DFT results

OFR2 gives Al5Ge (Cmmm) a density of states within about 0.2 eV of the Fermi energy of 0.402 states/eV per atom.
DFT (PBEsol) predicts that AlNi6Zr (P4/mmm) has a bulk resistivity at room temperature of 18.6 μΩ-cm.
DFT (r2SCAN) gives AuV (P4/nmm) (remark: doubtful) a c44 of 92.99 GPa and an isotropic Poisson ratio (VRH) of 0.338.
B1WC predicts that AgYO2 (C2/m) has a computed direct band gap of 4.388 eV.